compound & method & remark & result \\
\hline
GeSe (001)/AgCl (110) interface & r2SCAN+rVV10 & - & work of separation 0.50 J/m²; shortest distance across 2.64 Å; interface dipole -1.18 eV \\
Re (0001)/TiN (001) (rock salt structure) & r2SCAN+rVV10 & - & work of separation 2.77 J/m²; work of adhesion (at most twice the metal's surface energy) 2.77 J/m²; contact angle 98 degrees; spacing 2.26 Å \\
SrHg (110)/trigonal Si$_3$N$_4$ (10$\bar{1}$0) interface & r2SCAN+rVV10 & this method failed a lab check: work of separation & work of separation 2.26 J/m² \\
Fm-3m NaCl(100) on Pnnm OsP2(010) & r2SCAN+rVV10 & - & work of separation 0.28 J/m²; shortest distance across 2.77 Å; interface dipole -1.26 eV \\
Fm-3m YSb(100) on P63mc ZnO(10-10) & r2SCAN+rVV10 & this method failed a lab check: work of separation & work of separation 1.19 J/m² \\
Ta$_2$Se$_3$ (10$\bar{1}$)/InVO$_4$ (001) interface & r2SCAN+rVV10 & this method failed a lab check: work of separation & work of separation 0.80 J/m² \\
hexagonal CdS (10$\bar{1}$0)/LaOF (101) interface & r2SCAN+rVV10 & - & work of separation 0.92 J/m²; shortest distance across 2.23 Å; interface dipole 1.32 eV \\
AlN (11$\bar{2}$0)/trigonal Si$_3$N$_4$ (10$\bar{1}$0) interface & r2SCAN+rVV10 & - & work of separation 2.51 J/m²; shortest distance across 1.52 Å; interface dipole -2.14 eV \\
Li(110) on Re-ended ReB2(0001) (rhenium diboride structure) & r2SCAN+rVV10 & - & work of separation 2.13 J/m²; work of adhesion (at most twice the metal's surface energy) 1.10 J/m²; contact angle 0 degrees; spacing 2.36 Å \\
RuSi (100)/TiO$_2$ (100) [P4$_2$/mnm] interface & r2SCAN+rVV10 & - & work of separation 0.83 J/m²; shortest distance across 1.70 Å; interface dipole -0.63 eV \\
TiP$_2$S$_6$ (110)/SrPo (100) interface & r2SCAN+rVV10 & - & work of separation 0.26 J/m²; shortest distance across 3.18 Å; interface dipole 0.84 eV \\
ZrMo$_2$ (111)/TiS$_2$ (0001) interface & r2SCAN+rVV10 & this method failed a lab check: work of separation & work of separation 2.88 J/m² \\
Fd-3m ZrW2(111) on P-3m1 La2O3(0001) & r2SCAN+rVV10 & this method failed a lab check: work of separation & work of separation 1.97 J/m² \\
InSe (0001) [P$\bar{6}$m2]/HfS$_2$ (0001) interface & r2SCAN+rVV10 & - & work of separation 0.22 J/m²; shortest distance across 3.49 Å; interface dipole -0.01 eV \\
Pt(111) on HfO2(001) (tetragonal zirconia structure) & r2SCAN+rVV10 & this method failed a lab check: a work of adhesion's change between two substrates & work of separation 1.38 J/m²; work of adhesion (at most twice the metal's surface energy) 1.38 J/m²; contact angle 110 degrees \\
P63/mmc BN(0001) on P63/mmc MoSe2(0001) & r2SCAN+rVV10 & - & work of separation 0.35 J/m²; shortest distance across 3.47 Å; interface dipole -0.22 eV \\
V$_2$O$_5$ (001)/CaSO$_4$ (100) interface & r2SCAN+rVV10 & - & work of separation 0.35 J/m²; shortest distance across 2.58 Å; interface dipole -0.54 eV \\
DyH$_2$ (111)/Ta$_2$C (0001) interface & r2SCAN+rVV10 & - & work of separation 2.66 J/m²; shortest distance across 1.96 Å; contact potential -2.01 eV \\
Pm-3m LaB6(111) on Pnma ZrPtGe(101) & r2SCAN+rVV10 & - & work of separation 2.26 J/m²; shortest distance across 2.11 Å; contact potential -0.70 eV \\
Ni$_2$Si (001)/Cu$_6$Sn$_5$ (100) interface & r2SCAN+rVV10 & - & work of separation 2.68 J/m²; shortest distance across 2.36 Å; contact potential 0.15 eV \\
Ti$_2$AlN (0001)/SrAgP (0001) interface & r2SCAN+rVV10 & this method failed a lab check: work of separation & work of separation 3.02 J/m² \\
Rh(111) on O-ended PtCoO2(0001) (delafossite structure) & r2SCAN+rVV10 & - & work of separation 3.15 J/m²; work of adhesion (at most twice the metal's surface energy) 3.15 J/m²; contact angle 80 degrees; spacing 1.99 Å \\
In (101)/YF$_3$ (010) (β-YF3 structure) & r2SCAN+rVV10 & this method failed a lab check: a work of adhesion's change between two substrates & work of separation 0.26 J/m²; work of adhesion (at most twice the metal's surface energy) 0.26 J/m²; contact angle 119 degrees \\
ScAl$_3$ (100)/InSe (0001) [P6$_3$/mmc] interface & r2SCAN+rVV10 & this method failed a lab check: work of separation & work of separation 0.73 J/m² \\
Pnma IrGe(101) on Fm-3m NbC(100) & r2SCAN+rVV10 & - & work of separation 2.50 J/m²; shortest distance across 2.01 Å; contact potential 1.41 eV \\
AgMg (110)/ReB$_2$ (10$\bar{1}$0) (rhenium diboride structure) & r2SCAN+rVV10 & - & work of separation 3.05 J/m²; work of adhesion (at most twice the metal's surface energy) 2.18 J/m²; contact angle 0 degrees; spacing 2.01 Å \\
Tl (0001)/Sc$_2$O$_3$ (110) (bixbyite structure) & r2SCAN+rVV10 & this method failed a lab check: a work of adhesion's change between two substrates & work of separation 0.61 J/m²; work of adhesion (at most twice the metal's surface energy) 0.61 J/m²; contact angle 73 degrees \\
Nb$_3$Sn (110)/InF$_3$ (10$\bar{1}$4) interface & r2SCAN+rVV10 & this method failed a lab check: work of separation & work of separation 2.88 J/m² \\
Zr$_3$O (0001)/Ba$_5$Nb$_4$O$_{15}$ (0001) interface & r2SCAN+rVV10 & this method failed a lab check: work of separation & work of separation 1.95 J/m² \\
WN (10$\bar{1}$0)/Fe$_3$Al (100) interface & r2SCAN+rVV10 & - & work of separation 3.52 J/m²; shortest distance across 2.10 Å; contact potential 0.99 eV \\
Hf (0001)/BeO (10$\bar{1}$0) (wurtzite structure) & r2SCAN+rVV10 & this method failed a lab check: a work of adhesion's change between two substrates & work of separation 1.21 J/m²; work of adhesion (at most twice the metal's surface energy) 1.21 J/m²; contact angle 116 degrees \\
HfSiS (001)/Ti$_5$Si$_3$ (10$\bar{1}$0) interface & r2SCAN+rVV10 & - & work of separation 2.65 J/m²; shortest distance across 2.46 Å; contact potential 1.14 eV \\